Task: estimate the DFT-r2SCAN result for MgPt2Zn3Si2 (P3m1).
Answer: Pt 5d partial density of states at the Fermi level per eV per Pt atom 0.15, Zn 3d partial density of states at the Fermi level per eV per Zn atom 0.006 and Si 3p partial density of states at the Fermi level per eV per Si atom 0.38

Task: estimate the DFT-r2SCAN result for Ag2 In1 Tm1 (Fm-3m).
Answer: volume-normalized absorption cross section of a small nanosphere in water (400–700 nm) 18 μm²/μm³ and volume-normalized absorption cross section of a small nanosphere in water (700–1350 nm) 5.9 μm²/μm³

Task: estimate the DFT-r2SCAN result for Ni6Pt2Sb (P-1).
Answer: E_f -0.08 eV atom⁻¹

Task: estimate the DFT-r2SCAN result for Ca2Ni4Ge3P (P-4m2).
Answer: E_f -0.59 eV atom⁻¹

Task: estimate the r2SCAN+U result for Cr1 O2 (Pnma).
Answer: Cr-site Vzz -4.63 ×10²¹ V/m², ηQ(Cr) 0.56, abs(CQ) for Cr 16.8 MHz and highest Cr NQR frequency 8.82 MHz

Task: estimate the DFT-r2SCAN result for F15 In1 Zr3 (R-3c).
Answer: C11 150 GPa, C12 55.7 GPa, C13 76.7 GPa, C33 191 GPa, C44 88.5 GPa and C14 41.5 GPa

Q: What does DFT-r2SCAN give for ScNi2P2 (I4/mmm)?
A: The volume is 12.9 Å^3/atom.

Task: estimate the r2SCAN+rVV10 result for MnSeS (R3m).
Answer: ΘCW 78 K

Task: estimate the DFT-r2SCAN result for Ir1 Nb3 S6 (P6_322).
Answer: intensity reflection coefficient at 450 nm 37 %, intensity reflection coefficient at 550 nm 40 %, intensity reflection coefficient at 633 nm 42 % and intensity reflection coefficient at 650 nm 42 %

Task: estimate the DFT-r2SCAN result for N2 Sc3 Sn1 (P6_3/mmc).
Answer: volume 15.0 Å^3/atom

Task: estimate the DFT-r2SCAN result for NbVIr2Sn2 (Pm).
Answer: electron band mass 0.47 m_0

Q: What does r2SCAN+rVV10 give for Ca2 S1 Sb2 Sr2 (I4/mmm)?
A: The electron effective mass for density of states calculations is 0.36 m_0, the effective density of states in the conduction band at 300 K is 5.4e+18 cm^-3, the energy separation to the next conduction band is 0.27 eV, the mh* is 0.51 m_0, the hole DOS mass mdh is 0.86 m_0 and the VB effective density of states at 300 K is 2e+19 cm^-3.

Q: What does DFT-r2SCAN give for C2 Ta1 Zr1 (P4/mmm)?
A: The mean imaginary part of the interband dielectric function from 800 to 2500 nm is 8.4.

Q: What does DFT-r2SCAN give for Ag2 As1 Se4 Sn1 (P1)?
A: The incompressibility is 37 GPa.

Task: estimate the r2SCAN+rVV10 shifted to the HSE06 gap result for Ca4 Mg1 Te5 (R-3m).
Answer: calculated absorption onset relative to the band gap 1.13 eV, direct absorption onset at α = 10 μm⁻¹ 3.60 eV, α at 589 nm (direct transitions only) 0.00 per μm and ideal solar cell efficiency η (thickness L = 0.5 μm, direct absorption) 1.2 %

Q: What does DFT-r2SCAN give for Ti2CuAu (P4/mmm)?
A: The DOS at EF with SOC is 0.72 per eV per atom.

As measured, Cr2 O7 Rb2 (phase not stated) has a refractive index of 1.712 (at 589 nm, least principal value).
Q: What does r2SCAN shifted to the HSE06 gap give for Cr2 O7 Rb2 (C2/c)?
A: The RI at 589 nm (vibration direction 32° from a) is 1.89, the refractive index at 589 nm for light polarized along b is 1.94 and the refractive index n for 589 nm light polarised at 30° to the c axis is 1.98.

Task: estimate the r2SCAN+U shifted to the HSE06 gap result for Mn5 O18 Te3 Zn4 (C2/c).
Answer: refractive index n (λ → ∞) 1.97, ε∞ 3.86, n(589 nm) 2.04, long-wavelength Δn 0.031, birefringence at 589 nm 0.046 and direct absorption onset at α = 1 μm⁻¹ 2.67 eV

Task: estimate the r2SCAN+rVV10 result for Bi3 Ge1 La8 Te4 (R-3m).
Answer: average Bader charge of La 1.54 e, average Bader charge of Ge -1.95 e, average Bader charge of Bi -1.61 e and average Bader charge of Te -1.39 e

Q: What does DFT-r2SCAN give for Co1 Ru2 Sc3 (P4/mmm)?
A: The calculated VBM–CBM gap is 0.00 eV.

Task: estimate the r2SCAN + SOC result for Pt5 S6 Tl2 (P2_1/c).
Answer: VB spin splitting 0.00 meV, valence-band linear Rashba/Dresselhaus spin-splitting coefficient 0.00 eV Å, SOC-induced conduction-band spin splitting 0.00 meV and spin-splitting parameter α of the conduction band 0.00 eV Å

Task: estimate the r2SCAN+rVV10 shifted to the HSE06 gap result for Li2 P2 Rb2 Se6 (C2/m).
Answer: calculated absorption onset relative to the band gap 0.59 eV, direct absorption onset at α = 10 μm⁻¹ 3.63 eV, α at 589 nm (direct transitions only) 0.00 per μm and ideal solar cell efficiency η (thickness L = 0.5 μm, direct absorption) 7.7 %

Q: What does DFT-r2SCAN give for Ga1 Si1 Sr1 Zn2 (Imm2)?
A: The shear elastic modulus is 46.9 GPa, the Young's modulus E is 113 GPa, the transverse contraction ratio is 0.21, the density ρ is 5.39 g/cm^3, the B is 63.7 GPa and the universal anisotropic index is 0.15.

Task: estimate the DFT-r2SCAN result for Hg3 Li1 (P6_3/mmc).
Answer: interband ε2 at 0.5 eV 63, interband ε2 at 0.75 eV 44, interband ε2 at 1 eV 28, interband ε2 at 1.25 eV 26, interband ε2 at 1.5 eV 32 and interband ε2 at 2 eV 27